We ran r2SCAN+rVV10 on triclinic C<sub>16</sub>H<sub>8</sub>Cl<sub>2</sub>N<sub>2</sub>O<sub>2</sub>S<sub>2</sub> (No. 2) and found that its mean Bader effective charge Q<sub>B</sub> of C is 0.22 e, its mean Bader effective charge Q<sub>B</sub> of H is 0.20 e, its mean Bader effective charge Q<sub>B</sub> of O is -1.22 e, its mean Bader effective charge Q<sub>B</sub> of N is -1.37 e, its mean Bader effective charge Q<sub>B</sub> of S is 0.32 e and its mean Bader effective charge Q<sub>B</sub> of Cl is -0.26 e.